First-principles data

Q: What does PBEsol on HSE06 geometries give for Ti-site Pd in rutile TiO$_2$ (P4$_2$/mnm, tetragonal) (charge -2, spin 1, about D2h symmetry, nucleus: Ti with 6 O at 1.86 to 2.01 Å, 2.93 Å from the atom with the most spin, mean of 2 alike) (remark: not checked against measurements)?
A: The quadrupole coupling eQVzz/h of ⁴⁷Ti is 24.9 MHz.